Simulation summary

Formula  Space group  Case  Functional  Remark  Calculated E_gap [eV]  observed
Co5Ni  P4/mmm  on the lattice of Rh5Ni  AM05  -  0.0  -
AlGe2O7Sc  No. 5  -  HSE06  -  5.9  -
Cl6CsGaPb  No. 149  in the CsPbInCl6 lattice  HSE06  -  4.6  -
Mg2OS  No. 59  -  DD-PBE0  -  4.9  -
Ga3AlPAs3  Amm2  +1.5% biaxial strain in the (001) plane, other dimensions held  DD-PBE0  -  1.2  -
C2Si3  No. 8  +1.6% biaxial strain in (001), no Poisson relaxation  HSE06  -  0.0  -
GaN3Sc2  No. 15  -  HSE06  -  2.1  -
OSeTe  No. 11  -  HSE06+D3(BJ)  -  1.8  -
F6GaMn  No. 148  -  PBEsol  -  0.0  -
Cd2OS  No. 156  under 2 GPa  PBEsol+D3(BJ)  -  0.0  -
Zr2N  P42/mnm  on the lattice of Ti2N  HSE06  -  0.0  -
zinc metasilicate (ZnSiO3)  No. 155  -  HISS  -  6.6  -
AgIrSn4  No. 123  -  HISS  -  0.0  -
AuMgRbS2  No. 67  -  evGW0@r²SCAN  -  3.5  -
Be2CdSe5Zn2  No. 160  -  SOGGA11  -  1.6  -
silicon carbide (SiC)  No. 65  under 6 GPa  LDA  -  0.0  SiC (α (hexagonal), P63mc) at ambient pressure: band gap = 2.9 eV
Cd3S4SeZn2  No. 160  -0.5% [11-20] uniaxial strain  PBE0+SOC  -  2.3  -
AgGe2Pt7  No. 8  -  HSE06  -  0.0  -
Co3FePt2  No. 10  -  HISS  doubtful: it relaxed to a cell whose proportions differ from the given one's by over 8%  0.0  -
Ag4Br5Li  No. 87  -  r²SCANh  -  2.3  -
CoNb2Ti  No. 44  in the TiMo2Co lattice  HSE06  -  0.0  -
CeCuOS  No. 129  -  HSE06  doubtful  2.2  -
Ag3Zn  No. 221  -  OFR2  -  0.0  -
Al4MgSr  No. 191  in the SrMgGa4 lattice  HSE06  -  0.0  -
Ga2AlBP4  I-42m  -  r²SCAN-L  -  1.4  -
AsCa2Cs2P  No. 99  -  optPBE-vdW  -  1.6  -
fluorine (F)  No. 12  under 1.5 GPa  DD-r²SCANH  -  11.1  -
AuBHg2S2Se2  No. 31  -  HSE06  -  1.3  -
Li2S2Se2SiZn  No. 5  -  optPBE-vdW  -  3.0  -
Ti5Au  Cmmm  -  HSE06  -  0.0  -
AlIn2S2Te2  No. 8  -  HSE06  -  0.0  -
lutetium tantalate (LuTaO4)  No. 13  +2.4% [010] uniaxial strain  DD-RSH-CAM  doubtful: the step to a band edge, which was taken from another method's bands, may not hold here  7.3  -